Calculations on an O atom (bonded to 3 In and 1 Zn at 2.02 to 2.32 Å) in InGaZnO4 (amorphous, quench rate = 270 K/ps) (defect-free, quenched sample 7) with r2SCAN with semicore states (remark: such values missed their lab check; a learned potential made the glass) yield a ¹⁷O NMR quadrupolar coupling parameter C_Q of -3.55 MHz.